Computed values

amorphous In-Ga-Zn oxide (In:Ga:Zn = 1:1:2), O atom (bonded to 2 In and 2 Zn; 3.64 Å from the defect) at an O vacancy holding one H (charge +1; as H on metal; the missing O was bonded to 1 In and 3 Zn; nearest metals Zn at 1.8 Å, In at 2.1 Å, Zn at 2.3 Å, Zn at 2.5 Å and Zn at 3.6 Å) / LAK on r2SCAN geometries (remark: such values missed their lab check; a learned potential made the glass) / quadrupole coupling C_Q of ¹⁷O: -3.33 MHz
a-InGaZnO$_{4}$ at a low density of 5.24 g/cm³, O atom (bonded to 2 In, 1 Ga and 1 Zn at 1.84 to 2.30 Å), quenched sample no. 6, free of defects / LAK on r2SCAN geometries (remark: such values missed their lab check; a learned potential made the glass) / quadrupole coupling C_Q of ¹⁷O: -2.68 MHz